Simulation summary

NiPt$_{5}$Sb [P4/mmm] by r²SCAN -> formation energy from the elements -0.18 eV atom⁻¹
AgPd$_{3}$Cl$_{8}$ [C2/m] by r²SCAN+rVV10 shifted to the HSE06 gap -> direct absorption onset at α = 10 μm⁻¹ 1.74 eV, ideal PCE at 0.5 μm absorber thickness (direct transitions only) 26.0 %
BaCu3Ga [Imma] by r²SCAN -> electron occupation of the 5p subshell per barium atom 6.0, barycentre of the filled part of the Ba 5p band referenced to the Fermi energy -13.78 eV, electron occupation of the 3d subshell per copper atom 9.8, barycentre of the filled part of the Cu 3d band referenced to the Fermi energy -3.02 eV, electron occupation of the 4s subshell per gallium atom 1.5, barycentre of the filled part of the Ga 4s band referenced to the Fermi energy -6.64 eV
C$_{6}$H$_{4}$Cl$_{2}$N$_{2}$O [C2/c] by r²SCAN+rVV10 -> formation energy from the elements -0.20 eV atom⁻¹